Cl5Cs2ISn2 (space group Amm2), under biaxial strain of +2% in the (001) plane by MACE-MPA-0 (machine-learned potential) => strain energy Es 3.878 meV per atom, average of the two in-plane principal stresses (tension taken as positive) 0.766 GPa
NbNi6Ga intermetallic (space group P4/mmm) by MACE-MPA-0 (machine-learned potential) => lowest Γ-point phonon frequency excluding acoustic modes (imaginary reported as negative) 137.7 cm⁻¹